BeAl (P-6m2), at 4 GPa | LDA | volumetric change -3.683 %
WHfTe4 (P3m1), at a pressure of 2 GPa | rev-vdW-DF2 | volumetric change -5.059 %
TiTa (P3m1), at a pressure of 6 GPa | GGA-PBEsol | volumetric change -3.474 %
GaAlO3 (R-3), at 1.5 GPa | GGA-PBEsol | volumetric change -0.635 %
ReSTe (R3m), at a pressure of 1.5 GPa | PBE+D3(BJ) | volumetric change -2.408 %
Ta2O5 (I4/mmm), at a pressure of 2 GPa | GGA-PBEsol | volumetric change -1.307 %
TaNbO5 (I4mm), at 8 GPa | GGA-PBE | volumetric change -5.336 %
rhombohedral Bi2Se3 (R-3m), at a pressure of 6 GPa | PBE+D3(BJ) | volumetric change -9.865 %
Pb4Nb2O9 (P-3m1), at a pressure of 4 GPa | r²SCAN | volumetric change -4.066 %
CdI2-type HfSe2, at a pressure of 4 GPa | r2SCAN+D3(BJ) | volumetric change -8.813 %
MgGeSi2N4 (I-4), at a pressure of 8 GPa | GGA-PBEsol | volumetric change -5.124 %
NiZnGa2 (P-3m1), at a pressure of 2 GPa | GGA-PBEsol | volumetric change -2.112 %
MgSnO2 (P4mm), at a pressure of 6 GPa | PBE+D3(BJ) | volumetric change -12.86 %
GaAlCO (P3m1), at a pressure of 20 GPa | GGA-PBEsol | volumetric change -10.60 %
W2MoReSe8 (P3m1), at 4 GPa | PBE+D3(BJ) | volumetric change -5.955 %
NaLiNb2O6 (R3), at a pressure of 3 GPa | GGA-PBE | volumetric change -2.956 %